Q: What does r2SCAN+rVV10 give for MgCp2 adsorbed on chlorinated rutile TiO2(110), with 2.6 terminal Cl and 2.6 bridging Cl per nm² (coverage 0.87 per nm², intact)?
A: The E_def,surf is 0.26 eV, the deformation energy of the adsorbate is 0.18 eV, the interaction energy between the distorted adsorbate and distorted surface is -1.44 eV and the non-local van der Waals contribution to the adsorption energy is -0.63 eV.

Task: estimate the r2SCAN+rVV10 result for SiH3(NiPr2) adsorbed on bare monoclinic HfO2(001) (coverage 0.95 per nm², intact) (remark: the surface is metastable, as it has a lower form; at best metastable, as a reacted form is lower in r2SCAN+rVV10; a bond of the surface opens).
Answer: E_def,surf 1.32 eV, deformation energy of the adsorbate 2.28 eV, interaction energy between the distorted adsorbate and distorted surface -5.89 eV and non-local van der Waals contribution to the adsorption energy -0.55 eV